Simulation summary

diamond cubic Si (Fd-3m), Bi on Si's site next to Pt on Si's site, in its lowest form at each charge by r2SCAN meta-GGA (remark: the spin is unsure) → relaxation volume (charge +1, Fermi level at the valence band top) 14.8 Å³, relaxation volume (charge +1, Fermi level at the conduction band bottom) 12.0 Å³, slope of the formation energy with tensile biaxial strain in the (001) plane (charge +1, Fermi level at the valence band top) -114 meV/%, slope of the formation energy with tensile strain under uniaxial stress along [110] (charge +1, Fermi level at the valence band top, minimum over orientations) -113 meV/%, slope of the formation energy with tensile strain under uniaxial stress along [110] (charge +1, Fermi level at the valence band top, maximum over orientations) 6 meV/%
monoclinic hafnium oxide, Sr_Hf–C_O pair, lowest-energy configuration for each charge state by HSE06 hybrid DFT (remark: not checked against measurements) → relaxation volume (charge -1, Fermi level at the valence band top) 16.5 Å³, relaxation volume (charge -1, Fermi level at the conduction band bottom) 16.4 Å³